Computed values

## InGaZnO₄ (amorphous, low density, 5.24 g/cm³), O atom (bonded to 2 In and 1 Ga; 1.78 Å from the defect) at interstitial H (charge +1; as a hydroxyl; nearest metals In at 2.6 Å, In at 2.6 Å, In at 2.9 Å, Ga at 3.1 Å and In at 3.1 Å)
r²SCAN results
remark: not checked against measurements; a learned potential made the glass; without the cell's charged background, about 0.2 eV higher per unit of positive charge; with the core hole its sign may differ
initial-state O 1s binding-energy shift (relative to its element's mean in the defect-free film): 0.17 eV
initial-state O 1s binding-energy shift (relative to the same atom without the defect): 0.30 eV